Computed values

ScAl3O6 (Cm)
functional: TPSS
hole effective mass (harmonic mean over directions): 3.731 m₀

Sr<sub>3</sub>HfTi<sub>2</sub>O<sub>9</sub> (Cmmm), -1% biaxial strain in the (001) plane
functional: GGA-PBEsol
remark: doubtful
hole effective mass (harmonic mean over directions): 1.204 m₀

LaNbO<sub>4</sub> (P-4m2)
functional: r²SCAN
remark: doubtful
hole effective mass (harmonic mean over directions): 5.934 m₀

InHF<sub>2</sub> (P4/mmm), -2.4% biaxial strain in the (001) plane, other dimensions held
functional: GGA-PBEsol
hole effective mass (harmonic mean over directions): 0.551 m₀
ΔE vs. the undeformed cell: 16.13 meV/atom
mean in-plane stress (negative in compression): -6.969 GPa

GaAl3N4 (C2/m), -1% biaxial strain in the (001) plane
functional: GGA-PBEsol
hole effective mass (harmonic mean over directions): 0.522 m₀
ΔE vs. the undeformed cell: 2.701 meV/atom
mean in-plane stress (negative in compression): -4.204 GPa

SrCaTiO4 (I4mm), -1% biaxial strain in the (001) plane
functional: RPBE
hole effective mass (harmonic mean over directions): 1.488 m₀

GaY<sub>2</sub>H<sub>9</sub> (P-3m1)
functional: GGA-PBE
hole effective mass (harmonic mean over directions): 0.614 m₀

Mg2SSe (P-4m2)
functional: GGA-PBEsol
remark: doubtful
hole effective mass (harmonic mean over directions): 0.598 m₀

Y3ScIn2N6 (Pmmm)
functional: GGA-PBEsol
hole effective mass (harmonic mean over directions): 0.259 m₀

CdZn<sub>3</sub>S<sub>2</sub>Se<sub>2</sub> (P3m1)
functional: vdW-DF2
hole effective mass (harmonic mean over directions): 0.250 m₀

Cd<sub>2</sub>I<sub>3</sub>Cl (R-3m)
functional: LDA
remark: doubtful
hole effective mass (harmonic mean over directions): 0.708 m₀

Sr<sub>2</sub>HfTiO<sub>6</sub> (P4/mmm), +3% biaxial strain in the (110) plane
functional: GGA-PBE
remark: doubtful
hole effective mass (harmonic mean over directions): 1.392 m₀

SnGeSi<sub>2</sub>O<sub>8</sub> (Cmmm)
functional: GGA-PBEsol
hole effective mass (harmonic mean over directions): 1.339 m₀

SrPbSn2O6 (Pmm2)
functional: GGA-PBE
remark: doubtful
hole effective mass (harmonic mean over directions): 1.727 m₀

Mo<sub>4</sub>SSe<sub>7</sub> (Pm), +1.5% biaxial strain in the (001) plane
functional: GFN1-xTB (tight binding)
remark: doubtful: it relaxed to a cell whose proportions differ from the given one's by over 8%
hole effective mass (harmonic mean over directions): 1.234 m₀
ΔE vs. the undeformed cell: 4.378 meV/atom
mean in-plane stress (negative in compression): 2.268 GPa

Cd<sub>7</sub>S<sub>6</sub>Se (R3m), -1% biaxial strain in the (0001) plane
functional: PW91
hole effective mass (harmonic mean over directions): 0.387 m₀
ΔE vs. the undeformed cell: 1.485 meV/atom
mean in-plane stress (negative in compression): -0.874 GPa

Ga4Te2SeS (P3m1)
functional: PBE+D3(BJ)
hole effective mass (harmonic mean over directions): 0.262 m₀

NaLiMg<sub>2</sub>F<sub>6</sub> (Amm2), at 2.5 GPa
functional: GGA-PBEsol
hole effective mass (harmonic mean over directions): 2.188 m₀

β-SiC, +3.6% shear strain between [001] and [110]
functional: PBE+D4
hole effective mass (harmonic mean over directions): 0.527 m₀
ΔE vs. the undeformed cell: 10.56 meV/atom
stress in shear: 9.142 GPa
lab value: unstrained SiC (3C, F-43m): hole mass = 0.45 m_e

Zr<sub>2</sub>Sn<sub>2</sub>S<sub>7</sub>Se (P3m1), at 2 GPa
functional: r²SCAN+D3(BJ)
hole effective mass (harmonic mean over directions): 0.334 m₀

Ba<sub>2</sub>TiSnO<sub>6</sub> (P4/mmm), +1% biaxial strain in the (110) plane
functional: GGA-PBEsol
remark: doubtful
hole effective mass (harmonic mean over directions): 1.137 m₀

AlGaAsP (Pmm2), +2.4% biaxial strain in the (010) plane, other dimensions held
functional: r²SCAN+rVV10
hole effective mass (harmonic mean over directions): 0.236 m₀
ΔE vs. the undeformed cell: 15.00 meV/atom
mean in-plane stress (negative in compression): 4.449 GPa

CdSnGe2O7 (C2), -2.4% biaxial strain in the (001) plane
functional: r²SCAN
hole effective mass (harmonic mean over directions): 2.223 m₀
ΔE vs. the undeformed cell: 8.544 meV/atom
mean in-plane stress (negative in compression): -4.294 GPa

Sc2HfGeO7 (Cmc21)
functional: mBJ
remark: doubtful
hole effective mass (harmonic mean over directions): 2.485 m₀

Ca<sub>2</sub>WMoO<sub>8</sub> (C2), +0.5% biaxial strain in the (010) plane
functional: GGA-PBE
hole effective mass (harmonic mean over directions): 3.663 m₀
ΔE vs. the undeformed cell: 0.222 meV/atom
mean in-plane stress (negative in compression): 0.620 GPa

LiH<sub>2</sub>N (I-4), at 2 GPa
functional: r²SCAN
hole effective mass (harmonic mean over directions): 4.013 m₀

Hf<sub>3</sub>ZrO<sub>8</sub> (P1), +1.5% biaxial strain in the (001) plane
functional: SCAN
hole effective mass (harmonic mean over directions): 1.774 m₀

Cs2Pb2Cl3Br3 (Cm), +0.8% biaxial strain in the (100) plane
functional: GGA-PBEsol
hole effective mass (harmonic mean over directions): 0.210 m₀

K4BePAs (R3m), +2.25% shear strain between [1-100] and [0001]
functional: GGA-PBE
remark: doubtful
hole effective mass (harmonic mean over directions): 2.653 m₀

Ge5SiN8 (R-3m)
functional: GGA-PBEsol
hole effective mass (harmonic mean over directions): 0.756 m₀
Hill-averaged shear modulus G<sub>H</sub>: 179.3 GPa
Young's modulus (Voigt–Reuss–Hill average): 432.2 GPa
elastic stiffness constant C<sub>11</sub>: 525.1 GPa
elastic stiffness constant C<sub>12</sub>: 126.7 GPa

SiO<sub>2</sub> (Cc), +1% uniaxial strain along [010]
functional: PBEsol+D3(BJ)
remark: doubtful
hole effective mass (harmonic mean over directions): 2.886 m₀

PbSnTi<sub>2</sub>O<sub>6</sub> (P4/mmm)
functional: mBJ
hole effective mass (harmonic mean over directions): 0.446 m₀